Computed values

We ran r²SCAN on Ta2Co3Au2 in R-3m and found that its a-axis lattice constant is 4.225 angstrom and its c is 20.07 angstrom.
We ran r²SCAN on TiTaW2 in F-43m and found that its a-axis lattice constant is 6.397 angstrom.
We ran GGA-PBEsol on Rh substituting for Co (site 5 of 6) in Ru3Co6Cu5 in P3m1 (16.7% Rh) (remark: doubtful) and found that its a-axis lattice constant is 2.580 angstrom, its c is 28.65 angstrom, its mean distance between the dopant and its 12 nearest neighbours is 2.561 angstrom and its relative change in mean atomic volume is 2.408 %.
We ran r²SCAN on substitutional Te on the P site (TeP) in W3P in C2 (1 in 8) and found that its a-axis lattice constant is 10.92 angstrom, its cell length b is 9.973 angstrom, its c is 4.872 angstrom, its mean distance between the dopant and its 8 nearest neighbours is 2.648 angstrom and its relative change in mean atomic volume is 2.537 %.
When substitutional Sb on the Sn site (SbSn) (site 2 of 2) in TaPd12Sn3 in P4/mmm (1 in 6) is calculated with r²SCAN, the a-axis lattice constant is 3.982 angstrom, the c is 16.00 angstrom, the mean distance between the dopant and its 12 nearest neighbours is 2.850 angstrom and the relative change in mean atomic volume is 0.236 %.
We ran r²SCAN on substitutional Ge on the Ga site (GeGa) (site 3 of 3) in Ca2Cu3ZnGa4 in P-4m2 (1 in 16) (remark: doubtful: the cells may differ in a second way, such as a distortion that only some of them made, so their differences needn't come from the stated change) and found that its a-axis lattice constant is 4.178 angstrom, its c is 10.13 angstrom and its mean distance between the dopant and its 5 nearest neighbours is 2.468 angstrom.
We ran r²SCAN on substitutional Zn on the Ga site (ZnGa) (5-fold site) in SrPtCuGa2 in P4/nmm (6.25% Zn) and found that its a-axis lattice constant is 4.406 angstrom, its c is 9.957 angstrom, its mean distance between the dopant and its 5 nearest neighbours is 2.501 angstrom and its relative change in mean atomic volume is -0.107 %.
We ran r²SCAN on YZnGa2 in P4/mmm and found that its a-axis lattice constant is 4.242 angstrom and its c is 4.175 angstrom.
When substitutional Hg on the Ga site (HgGa) in LiGaI4 in I-4 (1 in 5) is calculated with HSE, the a-axis lattice constant is 6.889 angstrom, the c is 11.03 angstrom, the mean distance between the dopant and its 4 nearest neighbours is 2.781 angstrom and the relative change in mean atomic volume is 1.531 %.
When SrMgPd4Sn2 in R-3m is calculated with r²SCAN, the a-axis lattice constant is 4.538 angstrom, the c is 27.01 angstrom, the theoretical density is 8.012 g/cm³, the mean distance to the closest neighbouring atom is 2.724 angstrom and the closest atom–atom distance is 2.543 angstrom.
We ran r²SCAN on substitutional Sn on the Al site (SnAl) in Nb6PtAl in Pm-3 (1 in 4) and found that its a-axis lattice constant is 5.191 angstrom, its mean distance between the dopant and its 12 nearest neighbours is 2.983 angstrom and its relative change in mean atomic volume is 0.889 %.
When Cs2MnCl4 in C2/m is calculated with GGA-PBEsol, the a-axis lattice constant is 7.138 angstrom, the cell length b is 7.138 angstrom and the c is 9.062 angstrom.
We ran HSE on P substituting for O (site 1 of 2) in LuH2O2Cl in Pnma (1 in 16) and found that its a-axis lattice constant is 13.17 angstrom, its cell length b is 3.522 angstrom, its c is 6.393 angstrom, its mean separation between the doped site and its nearest neighbour (NN) is 1.401 angstrom and its relative change in mean atomic volume is 5.678 %.
We ran r²SCAN on Ta4Ru in I4/m and found that its a-axis lattice constant is 7.291 angstrom, its c is 3.201 angstrom, its theoretical density is 16.10 g/cm³, its mean distance to the closest neighbouring atom is 2.766 angstrom and its closest atom–atom distance is 2.766 angstrom.
When substitutional Cl on the F site (ClF) in SrMnF6 in R-3m (1 in 24) is calculated with r²SCAN, the a-axis lattice constant is 7.356 angstrom, the c is 6.850 angstrom, the mean separation between the doped site and its nearest neighbour (NN) is 2.168 angstrom and the relative change in mean atomic volume is 5.040 %.
When Hf3PtS8 in P2/m is calculated with r²SCAN+D3(BJ), the a-axis lattice constant is 8.335 angstrom, the cell length b is 3.607 angstrom, the c is 8.628 angstrom, the theoretical density is 6.323 g/cm³, the mean distance to the closest neighbouring atom is 2.486 angstrom and the lattice angle β of the conventional cell is 92.10 deg.